Simulation summary

Task: estimate the HSE06 result for molecular N2 at an interstitial site in a-In-Zn-O (In:Zn atomic ratio 1:5) (average over sites adjacent to voids) (remark: a learned potential made the glass; not checked against measurements; a lower hop is often missed; one hop doesn't show how mobile it is).
Answer: lowest Em (single N2 hop, q = 0) 1.55 eV

Q: What does harmonic transition-state theory on optB88-vdW//rev-vdW-DF2 give for the elementary step Al(CH3)Cl2* → Al(CH3)Cl* + Cl* over Al/Co-terminated CoAl(110) with 13.2 Al adatoms per nm² (surface cell area 0.91 nm²) (remark: the same calculation in rev-vdW-DF2 missed its lab check on clean surfaces' barriers; the saddle has no imaginary mode on a rigid slab; may be too fast, as any rise to the separated fragments isn't counted; a reactant or product has no intact minimum; further bonds break past the saddle)?
A: The log₁₀ of the surface reaction probability per collision from the gas phase at 300 °C is 0.0.

Task: estimate the r2SCAN ΔSCF on r2SCAN+rVV10 geometries result for a C atom (bonded to 3 F and C; C-F 1.31 to 1.43 Å, C-C 1.54 Å) of intact adsorbed hexafluoroacetylacetone (enol) on clean monoclinic HfO2(001) surface (areal coverage of 0.95 per square nanometer) (remark: not checked against measurements; the surface is metastable, as it has a lower form; at best metastable, as a reacted form is lower; a bond of the surface opens; less sure, as electrons probably drifted into a level that the hole pulls down).
Answer: C 1s photoelectron binding-energy shift ΔEb measured from the C of a free hexafluoroacetylacetone (Hhfac) molecule that is bonded to 3 F and C at heavy-atom distances of 1.34, 1.34, 1.34 and 1.52 Å -0.94 eV and final-state (screening) part of the C 1s shift (relative to C bonded to 3 F and C in gaseous Hhfac, 1.34, 1.34, 1.34 and 1.52 Å from its heavy neighbours) -1.33 eV

Q: What does HSE06 on r2SCAN geometries give for F_i at the C-terminated core of the 90° Shockley partial of a basal-plane dislocation in hexagonal silicon carbide (SiC) [P63mc, no. 186] (4H polytype, Burgers vector 1/3⟨1-100⟩, line along ⟨11-20⟩, glide plane (0001), core structure: glide set, with the double-period reconstruction, one defect per 12.3 Å of line) (remark: not checked against measurements)?
A: The stable q (core site, EF − EV = Eg/2) is 0.00 e, the lowest-formation-energy charge state in the bulk crystal, EF at midgap is -1 e, the +1/0 charge-state transition energy at the dislocation core, referenced to the bulk valence band edge is 1.06 eV, the 0/-1 charge-state transition energy at the dislocation core, referenced to the bulk valence band edge is 1.92 eV and the +1/-1 charge-state transition energy in the bulk crystal, away from the dislocation, referenced to the bulk valence band edge is 0.96 eV.

Task: estimate the transition-state theory with Eckart tunneling on r2SCAN-D4//ωB97X-D3(BJ) result for the gas-phase abstraction Cu(P(CH3)3)(acac) + NH2 → Cu(P(CH2)(CH3)2)(acac) + NH3 (acac: acetylacetonate) (remark: not checked against measurements; overstated, as the saddle lies below the reactants).
Answer: log10(k∞/cm³ molecule⁻¹ s⁻¹) at 100 °C -9.5, log10(k∞/cm³ molecule⁻¹ s⁻¹) at 200 °C -10.3, log10(k∞/cm³ molecule⁻¹ s⁻¹) at 300 °C -11.0 and log10(k∞/cm³ molecule⁻¹ s⁻¹) at 400 °C -11.4

Q: What does RPBE//rev-vdW-DF2 give for the reaction 4.362 W(s) + N2O(g) → 0.02128 W17O47(s) + 2 W2N(s) (remark: not checked against measurements)?
A: The E_elec(products) − E_elec(reactants) is -3.29 eV, the ΔrG at 200 °C, pi = 1 bar for every gas is -2.45 eV, the ΔrG at 300 °C, pi = 1 bar for every gas is -2.27 eV and the ΔrG at 400 °C, pi = 1 bar for every gas is -2.09 eV.

Task: estimate the r2SCAN result for an O atom (bonded to 3 Ga at 1.84 to 1.92 Å) in amorphous Ga2O3 (quenched structure 5, no defects) (remark: such values missed their lab check; a learned potential made the glass).
Answer: ¹⁷O C_Q 6.45 MHz and quadrupole asymmetry parameter η 0.12

Q: What does ωB97M-V/C-PCM//B3LYP-D4 give for aqueous Si-N bond scission in SiF3-N(SiH3)2 (a cluster representing silicon nitride) by H3PO4 in the presence of H3O⁺ (associative mechanism, 3 additional explicit waters, preformed etchant complex at 1 mol/L) (remark: this method missed its lab check)?
A: The Gibbs free energy of association of the separated reactants into the reactant complex at 25 °C is 45.1 kJ mol⁻¹, the free energy of the Si–O bond-forming transition state TS1 relative to the isolated reactants at 25 °C is 54.0 kJ mol⁻¹, the relative Gibbs energy of intermediate 1 (adduct, 25 °C, separated reactants = 0) is 52.0 kJ mol⁻¹, the ΔG of TS2 vs. separated reactants (H transfer, 25 °C) is 53.2 kJ mol⁻¹, the free energy of intermediate 2 (an adduct) with respect to the isolated reactants at 25 °C is 36.6 kJ mol⁻¹ and the Gibbs free energy of TS3 (Si-N bond cleavage) relative to the separated reactants at 25 °C is 50.8 kJ mol⁻¹.

Q: What does ωB97X-V give for the transition state of the gas-phase reaction MoO2Br2 + Si(OH)3(Si(OH)3) → MoO2(Si(OH)3)Br + SiBr(OH)3 (singlet path; second reactant: a molecular model of an oxygen vacancy, which is an Si-Si bond; surface modeled: silica) (remark: another of the model's groups binds in the highest saddle, which may lie too low)?
A: The magnitude of the imaginary wavenumber is 104 cm⁻¹, the d(Mo–Si) of the additional bond between the reactants is 2.86 angstrom, the Mayer bond order of the additional Mo–Si bond between the two reactants is 0.41, the d(Mo–O) of the additional bond between the reactants is 2.40 angstrom, the Mayer bond order of the additional Mo–O bond between the two reactants is 0.23 and the total Hirshfeld charge of the reactant 1 fragment is -0.28 e.

Q: What does r2SCAN with HSE06 band edges give for the Fe_Zr defect in HZO (HfZrO4) [P-1, no. 2] (alloy with ordered site occupancies) (remark: less sure for a partly filled d or f shell; a charge may not be stable; the host's gap may be too narrow; this method missed its lab check)?
A: The transition level ε(+/0) measured from the VBM is 1.06 eV, the transition level ε(+/0) measured down from the CBM is 4.32 eV, the transition level ε(0/-) measured from the VBM is 1.21 eV and the transition level ε(0/-) measured down from the CBM is 4.17 eV.

Q: What does RPBE//r2SCAN+rVV10 give for the removal of one surface atom as NH3(g) on AlN(0001) with 2.0 × 10¹⁴ HF/cm² adsorbed on an initial termination of 75% Al–OH and 25% Al–H2O (1.00 nm² surface cell) (remark: not checked against measurements; a rebuilt layer, which a real surface needn't reach; an upper bound; the polar slab has an unscreened field; the starting surface has a lower form)?
A: The energy required for removal at the least strongly held site found, any ligands being taken from the surface is -0.09 eV.

Q: What does binary-encounter-Bethe (BEB) theory on G0W0 levels//ωB97X-D3(BJ) give for gaseous CuCl(py) (name: chloro(pyridine)copper) (remark: not checked against measurements)?
A: The electron-impact ionisation rate coefficient for Maxwellian electrons at kT = 2 eV is 6.2e-16 m³/s, the electron-impact ionisation rate coefficient for Maxwellian electrons at kT = 3 eV is 4.3e-15 m³/s, the electron-impact ionisation rate coefficient for Maxwellian electrons at kT = 5 eV is 2.5e-14 m³/s and the electron-impact ionisation rate coefficient for Maxwellian electrons at kT = 10 eV is 1.3e-13 m³/s.

Task: estimate the r2SCAN+rVV10 result for the band of the Ti-Cl stretch of Cl bonded to Mo and Ti (one mode per cell) at the reacting site before the step TiCl3* → TiCl2* + Cl* (earlier: TiCl4 dissociates at its bond to Cl) on bare Mo(110) (1.1 nm² cell) (remark: not checked against measurements).
Answer: surface-normal component of the infrared intensity per cell 2.9 km/mol

Q: What does optB88-vdW//rev-vdW-DF2 give for the reaction Hf(MeCp)2(CH3)* → Hf(MeCp)(CH3)* + (MeCp)* on Si-terminated HfSi(210) (axes b < c < a) (remark: the same calculation in rev-vdW-DF2 missed its lab check)?
A: The forward activation barrier from the adsorbed reactant is 0.31 eV.

Q: What does r2SCAN give for an unsupported Ø 1.46 nm nanowire with [110] axial orientation, made of cubic platinum dialuminide (PtAl2) [Fm-3m, no. 225] (Al27Pt14 per period, 41 atoms in total)?
A: The broken-bond fraction of the ideal bulk-truncated structure (bulk bonds ≤ 3.07 Å) is 17 % and the undercoordinated atom fraction (as cut, before relaxation) is 59 %.

Q: What does PBEsol on HSE06 geometries give for N on O's site next to N on O's site in ZrSiO4 [I41/amd] (charge +1, spin 1/2, about C1 symmetry, nucleus: Zr with 6 O at 2.06 to 2.42 Å and 2 N at 2.16 to 2.25 Å, 2.16 Å from the atom with the most spin) (remark: a lower, rearranged state exists)?
A: The e²qQ/h (⁹¹Zr) is -34.3 MHz and the Voronoi spin population of the atom is 0.013 electrons.

Task: estimate the RPBE//r2SCAN+rVV10 result for the reaction GeH3SiH3(g) + H* → GeH3* + SiH4(g) (exchange with a surface group; the molecule's Ge atom gives one of its own H atoms to the leaving group, and takes the surface's) at a surface Si atom on hydrogen-passivated silicon (110) surface (1.25 nm² supercell) (remark: not checked against measurements).
Answer: reactant adsorption energy (negative if bound) 0.12 eV, reaction energy with reactants and products at infinite separation 0.10 eV, E(adsorbed products before desorption) − E(separated reactants) 0.18 eV and desorption energy of the gas-phase product -0.08 eV

Task: estimate the PBEsol result for a 5-atom Ag cluster on bare RuO2(110) (lowest form found, unreacted with the surface) (remark: the same calculation in r2SCAN+rVV10 missed its lab check; the slab's magnetism may be an artefact).
Answer: −E_form per atom of the adsorbed cluster, relative to isolated adatoms (positive = stable) 0.81 eV, detachment energy of one atom to an isolated adatom 1.07 eV, formation energy per atom with respect to bulk metal 0.64 eV, mean adsorption energy per atom relative to free atoms (positive = exothermic) 2.45 eV and fragmentation energy into adsorbed clusters of 3 and 2 atoms 0.93 eV

Q: What does RPBE//rev-vdW-DF2 give for the reaction CH4* → CH3* + H* on Ir(100)?
A: The TS energy vs. gas-phase reactant is 0.75 eV.

Task: estimate the harmonic transition-state theory on optB88-vdW//rev-vdW-DF2 result for the reaction SiH4* → SiH3* + H* on Si-terminated IrSi(011) (axes b < a < c) precovered with 4.4 PF3 per nm² (surface cell area 1.57 nm²) (remark: the same calculation in rev-vdW-DF2 missed its lab check on clean surfaces' barriers; the saddle is mainly another motion than the bond's breaking).
Answer: decadic logarithm of the forward rate coefficient in s⁻¹ at 200 °C 9.2, decadic logarithm of the forward rate coefficient in s⁻¹ at 300 °C 9.6, decadic logarithm of the forward rate coefficient in s⁻¹ at 400 °C 9.8 and log10 of the reactive uptake coefficient at 300 °C, excluding site blocking by the layer -1.8

Task: estimate the rev-vdW-DF2 result for the band of the skeletal bend at N bonded to two C and two Cu (mixed with the symmetric Cu-N stretch of N bonded to two C and two Cu; rock of CH3 bonded to N; one mode per cell) at the reacting site after the step SiMe3(NMe2) → SiMe3* + NMe2* on bare Cu(110) (1.1 nm² cell) (remark: not checked against measurements; the product may have lower forms).
Answer: surface-normal component of the infrared intensity per cell 0.4 km/mol

Q: What does PBEsol give for the band of the O-H stretch of OH bonded to Zr (the highest in wavenumber of 3 such; one mode per cell) at the reacting site before the step Zr-O-H* + Hf(NMe2)4 → Zr-O-Hf(NMe2)3* + HNMe2 (earlier: ZrCl4 binds at O-H and loses Cl as HCl, then H2O replaces the grafted group's Cl with OH, releasing HCl (three times)) on α-cristobalite SiO2(101) slab bearing 4.9 single silanols (≡Si-OH) per square nanometer of surface (cell area 1.6 nm²) (remark: not checked against measurements)?
A: The surface-normal component of the infrared intensity per cell is 140 km/mol.

Q: What does r2SCAN+rVV10 give for the band of the torsion of CH3 bonded to N (mixed with the skeletal bend at Si bonded to three C and N; one mode per cell) at the reacting site after the step SiMe3(NMe2) → SiMe3* + NMe2* on bare (0001) surface of β-Si3N4 (cell area 1.5 nm²) (remark: the product may have lower forms; less sure, as it couples to atoms that were held)?
A: The portion of the band attributable to the stated motion is 40 %.

Task: estimate the r2SCAN result for vacancy-mediated migration of Cu in orthorhombic zirconium disilicide (ZrSi2) [Cmcm, no. 63] (on Si's site, paired with a Si vacancy, axes c < a < b) (remark: this method missed its lab check).
Answer: Ea for diffusion at constant cv 1.47 eV